decomposition SiClI₂* → SiClI* + I* over Si-terminated IrSi(011), indexed with b < a < c | rev-vdW-DF2 | d(Si–I) at the transition state for the bond being cleaved 2.85 angstrom | absolute value of the transition-state imaginary frequency, frozen slab 40 cm-1 | Bader charge on the adsorbate in the transition state (net) 0.17 e | zero-point vibrational energy correction to the forward reaction barrier -0.01 eV
InGaZnO₄ [P2/m, #10], lithium-on-zinc substitution neighboring a fluorine-on-oxygen substitution, Ga and Zn ordered in rows, charge +1, spin 1/2, on the O site with 3 In and 1 Zn at a mean 2.12 Å, about Cs symmetry, nucleus: O with 2 Ga at 1.97 Å and 1 Li at 2.13 Å, with the most spin | HSE | site-projected net spin of p character (PAW sphere) 0.660 electrons